[r2SCAN meta-GGA] amorphous InGaZnO₄ quenched at 3 K/ps, O atom (bonded to 1 In, 1 Ga and 2 Zn; 2.90 Å from the defect) at an O vacancy holding one H (charge +1; as H on metal; the missing O was bonded to 3 Ga; nearest metals Ga at 1.6 Å, Ga at 2.1 Å, Ga at 2.7 Å, Ga at 2.8 Å and In at 3.3 Å) (remark: not checked against measurements; a learned potential made the glass; includes a lasting rearrangement of the glass; without the cell's charged background, about 0.2 eV higher per unit of positive charge; with the core hole its sign may differ): O 1s binding energy shift in the initial-state approximation, relative to the O mean in the pristine film = -0.03 eV, initial-state O 1s core-level shift (CLS) from the same atom's binding energy in the pristine structure = -0.19 eV